Calculated properties

| Compound | Symmetry | Functional | Remark | Effective mass of electrons [m_e] |
|---|---|---|---|---|
| MgPdF6 | Fm-3m, No. 225 | PBEsol | - | 1.09 |
| ordered KSrAs0.5P0.5 | P-4m2, No. 115 | WC | - | 0.20 |
| KTlH2Cl4 | I422, No. 97 | HSE06 | - | 0.60 |
| Rb2CaCl2I2 | I4/mmm, No. 139 | LDA | - | 0.33 |
| MgY2SiO6 | I4/m, No. 87 | PBEsol | - | 0.66 |
| LiIn2BiI6 | R3 | HISS | - | 0.70 |
| LiHfPdGa | F-43m | TPSS | - | 1.03 |
| SrO3 | Aea2, No. 41 | PBEsol | - | 1.26 |
| Na2PdO2 | Cmc21 | HLE17 | doubtful | 1.92 |
| Ag2GeSe2Te | Cmc2_1, No. 36 | r2SCAN | - | 0.07 |
| Sc2AsPSe6Te2 | P1, No. 1 | HLE16 | - | 0.64 |
| Pb2SeBr2 | R-3m, No. 166 | rVV10 | - | 0.25 |